Calculated properties

r²SCAN+rVV10 gives the reaction Mo(NMe2)4 → Mo(NMe2)3* + NMe2* (Mo(NMe2)4 = tetrakis(dimethylamido)molybdenum) at a full inhibitor layer of aniline (bound by aniline → C6H6N* + ½ H2; 2.6 per nm²), less one molecule per cell, on clean Mo(110) (cell footprint 1.54 nm²) (remark: not checked against measurements) a ΔE_rxn (separated reactants → adsorbed products) of -0.71 eV. transition-state theory on optB88-vdW//r²SCAN+rVV10 predicts that the reaction Ru(tmm)(CO)3 → Ru(tmm)(CO)2* + CO* (Ru(tmm)(CO)3 = tricarbonyl(trimethylenemethane)ruthenium) at a full inhibitor layer of pentanenitrile (bound by BuCN → C5H8N* + ½ H2; 2.5 per nm²), less one molecule per cell, on clean Ru(0001) (surface cell area 1.57 nm², p = 10 Pa) (remark: not checked against measurements; a higher saddle may lie on the way; an unconfirmed saddle; the inhibitors move aside, over an unknown barrier; the product can fall back, so it assumes a further step that takes 1 s; with estimated vibrations) has a common logarithm of the net per-site reaction rate in s⁻¹ at 150 °C, competition from other reactions ignored of -1.2, a common logarithm of the net per-site reaction rate in s⁻¹ at 250 °C, competition from other reactions ignored of -0.9 and a common logarithm of the net per-site reaction rate in s⁻¹ at 350 °C, competition from other reactions ignored of -0.8. r²SCAN gives Ti-substituted HfO2 (monoclinic, P21/c) with a Ti cation fraction of 6.25% (zero stress, one Hf30Ti2O64 special quasirandom structure (SQS)) (remark: not checked against measurements) a computed band-gap energy (counting any defect levels) of 3.33 eV. r²SCAN-D4/SMD//B3LYP-D4 predicts that the aqueous cleavage of the Ge-Ge bond of GeH(GeH3)F-GeH3 (a cluster model of germanium) by F⁻ (3 further explicit waters, etchant at 1 mol/L, associative path) (remark: this method missed its lab check; no saddle was found, so a constrained structure stands in for it; in ωB97M-V/SMD it lies below a neighboring minimum, so is no barrier from that side) has a Gibbs free energy change at 25 °C from the separated reactants to transition state 1 (Ge-F bond-forming step) of 32.2 kJ mol⁻¹. LAK on r²SCAN geometries gives an O atom (bonded to 2 In and 1 Ga; 3.79 Å from the defect) at an O vacancy holding two H (charge +2; as one H on metal and a hydroxyl; the missing O was bonded to 3 In; nearest metals In at 2.0 Å, In at 2.1 Å, In at 2.3 Å, Zn at 3.1 Å and In at 3.2 Å) in amorphous InGaZnO4 (remark: such values missed their lab check; a learned potential made the glass) a ¹⁷O quadrupole coupling C_Q (eQV_zz/h) of 5.47 MHz. ωB97X-D3(BJ) predicts that the transition state for formation of Nb(SiH3)F4 and HF from NbF5 and SiH4 by homogeneous vapor-phase silylation (singlet-state reaction) has an interatomic distance R(H-F) of the incipient bond of 1.10 Å and a forming-bond H-F Mayer BO of 0.54. r²SCAN+rVV10 on rescaled PBEsol geometries gives the Ru solute atom at the (100) surface of Cu (space group Fm-3m) (unreconstructed vicinal (9 -1 1) surface, steps along [011], terrace width 11.4 Å, one Ru per 7.6 Å of step length, Ru adatom attached to the step) (remark: relaxed with another moment than this method's) a local magnetic moment on Ru of 2.0 μB. HSE06 gives HfO2:(Y,Ta) in the polar Pca2₁ phase, on 12.5% and 12.5% of cation sites respectively (fully relaxed, one Hf24Y4Ta4O64 special quasirandom structure (SQS), single-domain, x_1 along the long axis and x_3 along P, with P referenced to fluorite) (remark: not checked against measurements) a piezoelectric stress constant e33 of -1.46 C m⁻², a piezoelectric stress constant e31 of -2.26 C m⁻², a piezoelectric stress constant e32 of -1.54 C m⁻², a piezoelectric stress constant e15 of -0.37 C m⁻² and a piezoelectric stress constant e24 of 0.58 C m⁻². r²SCAN predicts that Sc on Ga's site in wurtzite GaN (space group P63mc) (neutral) has a scandium–nitrogen distance for the 3 closest nitrogen neighbors of 2.06 Å, a k_stretch(Sc–N) for the 3 nearest N atoms of 10.1 eV/Å², a Sc–N distance (4th nearest N atom) of 2.08 Å and a Sc–N stretching force constant for the 4th nearest N atom of 9.1 eV/Å². r²SCAN on r²SCAN+rVV10 geometries gives Al impurity replacing Hf at the 180° DW on (100) in the polar o-phase (Pca2_1) of Hf0.5Zr0.5O2 (with the tetragonal pattern reversed and the polar layers in register, cations ordered in planes that alternate along c, charge -1, defect at (0, 0, 0) of the non-polar parent's cell, one defect per 51 Å² of wall) (remark: not checked against measurements; the wall slides freely from some places; the wall is held partway through a step, so it depends on the defects' spacing; uncorrected for its images' field, which can attract the wall) a binding energy of the defect to the domain wall, positive for attraction of 0.252 eV. rev-vdW-DF2 gives the reaction SiOCH(CH2N(CH3)2)(CH3)* → dmap* + Si* on Ni(111) (dmap: 1-dimethylamino-2-propoxide) an O-Si bond length in the transition state (breaking bond) of 2.35 Å, a ν_imag of the transition state (magnitude, slab frozen) of 164 cm^-1, a Bader charge on the adsorbate in the transition state (net) of 0.10 e and a ZPE(TS) − ZPE(reactant state) of -0.06 eV. r²SCAN predicts that polar orthorhombic HfO2 (space group 29) with cation-site In at 6.25% and compensating O vacancies on 1.56% of the O sublattice ((001) thin film under 0% epitaxial strain, equal biaxial, one Hf30In2O63 SQS supercell, single-domain, Cartesian 1 along the longest lattice vector of the polar cell, 3 along +P with fluorite as the zero of polarization) (remark: not checked against measurements) has a stiffness matrix element C44 of 90 GPa, a stiffness matrix element C55 of 84 GPa and a stiffness matrix element C66 of 121 GPa. HSE06 on r²SCAN geometries predicts that an In atom (bonded to 5 O; to 6 O without the defect; 3.97 Å from the defect) (the higher in coupling of 2 such) at an O vacancy (charge +2; the missing O was bonded to 2 In and 2 Ga; nearest metals Ga at 2.2 Å, In at 2.3 Å, In at 2.5 Å, Ga at 2.8 Å and Zn at 3.3 Å) in amorphous In-Ga-Zn oxide (In:Ga:Zn = 4:1:1) (remark: such values missed their lab check, which had only other elements; a learned potential made the glass; includes a lasting rearrangement of the glass) has a ¹¹⁵In quadrupolar coupling constant C_Q of 219 MHz. r²SCAN+rVV10 gives the etch step (*O)2Si(OH)2 + HF(g) + H2O(g) → (*O)SiF(OH)2 + *OH + H2O(g) (HF breaking the Si-O back bond, with H2O as the proton's relay) on α-quartz SiO2(0001) with 9.7 OH per nm², all in geminal Si(OH)2 pairs (simulation cell with a 1.44 nm² cross-section parallel to the surface) a new Si–F bond length in the product of 1.59 Å and a new O–H bond length in the product of 0.97 Å. RPBE on r²SCAN geometries gives substitutional Ca on the Rh site at the maximum of the generalized stacking fault energy (GSFE) curve for 1/6[11-2] slip on the (111) plane in Rh (space group Fm-3m) (remark: not checked against measurements) a segregation energy at the site closest to the fault plane (negative = bound) of -0.276 eV. PBEsol predicts that W on Ta's site next to a vacancy of Ta in Ta (space group Im-3m) (in the lowest form on its migration path) (remark: this method missed its lab check) has a V_rel of -10.0 Å3. HSE06 + one-dimensional multiphonon theory predicts that a vacancy of Al in α-Al2O3 (space group R-3c) (net spin 2 μB at charge -1 and 1 μB at charge -2, in a metastable form at charge -1) (remark: the carrier changes its orbital on the way; from an extrapolated curve; near or past the s-wave limit, so it only shows fast capture; such values missed their lab check badly, and real capture can be far faster) has a direct multiphonon hole capture cross-section at 300 K, charge state -2 of 6e-14 cm², a direct multiphonon hole capture cross-section at 150 K, charge state -2 of 1.1e-13 cm², a direct multiphonon hole capture cross-section at 450 K, charge state -2 of 4.3e-14 cm², a direct multiphonon hole capture coefficient at 300 K for the defect in charge state -2 of 4.8e-07 cm³/s and a local Arrhenius activation energy of the cross-section for capturing a hole at charge -2, near 300 K of -0.02 eV. rev-vdW-DF2 predicts that COH on Al/Co-terminated CoAl(110) has a d(C_ads–Co_surf), shortest of 1.82 Å, a d(C_ads–Al_surf), shortest of 2.43 Å, a carbon–oxygen bond length in the adsorbate of 1.33 Å and an oxygen–hydrogen bond length in the adsorbate of 0.98 Å. PBEsol predicts that perovskite SrHfO3:Mg,Ta (1 Mg_Hf + 2 Ta_Hf per 8 f.u.) (lowest-energy configuration found, relaxed to zero stress, space group P-1) (remark: not checked against measurements) has a lowest optical phonon frequency ω(Γ) for the 40-atom cell with no LO-TO correction of 65 cm^-1 and a highest Γ-point optical phonon frequency (40-atom cell, without LO-TO splitting) of 829 cm^-1. r²SCAN+rVV10 predicts that a single Cu adatom on TiN(111) with 1 ML of O occupying the sites of the next N layer (remark: this method missed its lab check on barriers; an idealized termination) has an activation energy for adatom hopping along the easiest direction of 0.148 eV. RPBE on rescaled r²SCAN geometries predicts that decohesion at a (111) layer of cadmium atoms substituting for aluminum in Al (space group Fm-3m) (Γ_Cd = 3.63 nm⁻² (1 per 4 primitive 2D cells), cell charge q = 0, cleaved between atomic planes spaced by 2.30 Å) (remark: not checked against measurements) has a change in work of separation per Cd solute atom vs. the undoped crystal, without surface relaxation of -0.50 eV, a maximum traction under rigid separation (estimated at the r2SCAN peak-traction opening) of 8.84 GPa and a relative change in cohesive strength vs. the pure crystal (estimated at the r2SCAN peak-stress separation) of -18.2 %. rev-vdW-DF2//r²SCAN+rVV10 gives the reaction BuPO3H2 → O2P(OH)Bu* + H* (by O-H scission; BuPO3H2 = butylphosphonic acid) on disordered RuO2/Ru(0001) with 3.8 OH nm⁻², a stand-in for ruthenium's native oxide (cell footprint 1.57 nm²) (remark: r2SCAN+rVV10 missed its lab check on barriers; a lower path may exist; a structure isn't fully relaxed; its electronic state is in doubt; one patch of a glass that a learned potential made) a TS energy relative to separated reactants of -1.53 eV. LDA predicts that wurtzite GaN with Y on 16.7% of the cation sites ((0001) film at -1% biaxial strain, one quasi-random Ga40Y8N48 cell) (remark: not checked against measurements) has a longitudinal acoustic velocity along c (open circuit) of 7.18 km s⁻¹. HSE06 predicts that a native nitrogen interstitial in wurtzite AlN (space group P6_3mc) (charge +2, spin 1/2, about C1 symmetry, nucleus: Al with 4 N at 1.82 to 1.99 Å, 2.54 Å from the atom with the most spin) has a ²⁷Al quadrupolar coupling constant of 21.1 MHz, a quadrupole asymmetry parameter of 0.22, a Voronoi atomic spin population ρ of 0.021 electrons, a s-projected spin magnetization within the atom's PAW sphere of 0.004 electrons, a Np↑ − Np↓ in the atom's PAW sphere of 0.010 electrons and a Nd↑ − Nd↓ in the atom's PAW sphere of 0.006 electrons. r²SCAN predicts that a magnesium interstitial in β-Si3N4 (space group P6_3/m) (q = +2) (remark: rough, as an atom is too loosely held to be harmonic) has a k_stretch(Mg–N) for the 6 nearest N atoms of -0.7 eV/Å². HSE06 on r²SCAN geometries gives an In atom (with a share of the trapped electrons; neighbours O at 2.12, 2.15, 2.22 and 2.23 Å; nearest metal In at 3.11 Å; 2.85 Å from the defect) at interstitial H (charge -1; as a hydroxyl; nearest metals In at 2.6 Å, In at 2.7 Å, In at 2.8 Å, In at 2.9 Å and In at 2.9 Å) in a-InZnO (In:Zn = 5:1) (remark: such values missed their lab check, which had only other elements; a learned potential made the glass; it may ionize in a larger cell; metals trap two of the electrons, and in HSE06 such forms are almost never as stable as charge +1; includes a lasting rearrangement of the glass) a ¹¹⁵In quadrupolar coupling constant C_Q of 208 MHz and a η (EFG) of 0.76. LAK on r²SCAN geometries predicts that an O atom (neighbours Ga at 1.93 Å (which has 4 O), Zn at 1.94 Å (3 O), Zn at 2.00 Å (4 O), Zn at 2.16 Å (4 O); 2.61 Å from the defect) at an O vacancy (charge +2; the missing O was bonded to 2 In and 2 Zn; nearest metals Zn at 2.3 Å, In at 2.5 Å, Zn at 2.6 Å, In at 3.1 Å and In at 3.3 Å) in amorphous In-Ga-Zn-O (In:Ga:Zn = 4:2:3) (remark: such values missed their lab check; a learned potential made the glass) has a ¹⁷O quadrupole coupling C_Q (eQV_zz/h) of 1.86 MHz and a η (EFG) of 0.59. PBE0-D3(BJ) predicts that gaseous Zn(CH2tBu)Cl has a Zn-C bond length (central atom to ligand) of 1.926 Å, a Zn-Cl bond length (central atom to ligand) of 2.095 Å, an intrinsic atomic orbital charge on the central Zn of 1.21 e and a net atomic charge of the central zinc atom by Bader partitioning of 0.91 e. HSE06 (relaxed in HSE06) gives O_i defect in amorphous Ga-Zn oxide, cation ratio Ga:Zn = 1:2 (peroxide-type site, coordination in charge state 0: O_a (Ga 1.89 Å, Zn 1.98 Å), O_b (Zn 1.96 Å, Zn 1.98 Å), Fermi level: CBM, reference: ½O2) (remark: a learned potential made the glass; not checked against measurements, and a related check on crystals missed; one site in one model) a formation energy of the defect in the 0 charge state of 0.75 eV, a formation energy of the defect in the -1 charge state of -0.45 eV and a formation energy of the defect in the -2 charge state of -1.93 eV. rev-vdW-DF2 gives Al(C2H5)Cl2 adsorbed on Al/Sc-terminated Al3Sc(111) a minimum Al-Al bond length between adsorbate and surface of 2.62 Å, a d(Al_ads–Sc_surf), shortest of 3.16 Å, a d(Cl_ads–Sc_surf), shortest of 2.66 Å, a d(Cl_ads–Al_surf), shortest of 2.82 Å, an aluminum–carbon bond length in the adsorbate of 1.98 Å and a r(C–C) within the adsorbate of 1.53 Å. r²SCAN+rVV10 predicts that one H2 molecule in ZrO2 glass (saddle-point configuration at one amorphous cell's Zr4O4 ring bottleneck, nearest atom 1.66 Å from the center in the gas-free matrix, minimum penetrant–matrix distance H–O 1.57 Å) (remark: a learned potential made the glass; for the intact gas, which may also react with the glass) has a net charge of the molecule from Bader analysis of -0.05 e, a bond length of the molecule of 0.764 Å, a displacement of the most displaced atom of the amorphous host of 0.42 Å and a glass strain energy of 0.55 eV. r²SCAN+rVV10 predicts that an m-HfO2 (-101) slab in vacuum (P21/c, 8 cation layers) (double-sided H2O adsorption, 1 per side per 35 Å² cell) (remark: not checked against measurements; sensitive to the arrangement of H) has an unsigned vacuum potential jump ΔV_vac between opposite faces of 0.01 eV and a ΔIP vs. bare film (bulk VBM reference, mean of both surfaces) of -0.05 eV.